Calculated properties

Within r2SCAN, the (001) face of Pd2OCl2 (palladium(II) oxychloride) in I41/amd (top layer half a layer of Pd, then Cl, from the bulk band edges) is found to have a CBM depth below vacuum of 6.07 eV.

The (110) face of AgZn2GaSe4 in I-42m (top layer Se, then 2 Zn, from the bulk band edges) was studied in r2SCAN, where its CBM depth below vacuum equals 4.63 eV.

Within HSE06, the (33-1) face of Mg2ZnS3 in Cc (top layer Mg2ZnS3, then Mg2ZnS3, from the bulk band edges) is found to have a CBM depth below vacuum of 2.98 eV.

Within HSE06, the (001) face of Ti3Ni4Sb4 in I-42m (top layer TiSb2, then 2 Ni, from the bulk band edges) is found to have a CBM depth below vacuum of 4.21 eV.

The (10-10) surface of YH3 in P63cm (ending in H over YH, H and YH3, from the bulk band edges) was studied in r2SCAN, where its CBM depth below vacuum equals 2.76 eV.

The (10-1) face of Ba2Mg2P3 in C2/m (top layer Mg, then BaP, from the bulk band edges) was studied in HSE06, where its CBM depth below vacuum equals 2.20 eV.

Within r2SCAN, the (0001) surface of CaBe2As2 in P-3m1 (ending in Be over As, from the bulk band edges) is found to have a CBM depth below vacuum of 3.72 eV.

The (010) surface of Li3AuS2 in Ibam (ending in Li over S, from the bulk band edges) was studied in r2SCAN, where its CBM depth below vacuum equals 1.74 eV.

Within r2SCAN+rVV10, the (101) face of BaMn2Bi2 in I4/mmm (top layer Bi, then Mn, from the bulk band edges) is found to have a CBM depth below vacuum of 3.99 eV.

Within HSE06, the (102) face of Bi2Cu2O2TeS in P4mm (top layer O, then Cu and Te, from the bulk band edges) is found to have a CBM depth below vacuum of 4.08 eV.

Within r2SCAN, the (110) face of tetragonal aluminium sulphide (top layer half a layer of Al, then Al3S6, from the bulk band edges) is found to have a CBM depth below vacuum of 4.16 eV.

Within HSE06, the (10-10) face of 2H-zinc(II) sulfide (top layer ZnS, then ZnS, from the bulk band edges) is found to have a CBM depth below vacuum of 3.35 eV. When ZnS (phase not stated) is measured, the electron affinity is 3.8 eV.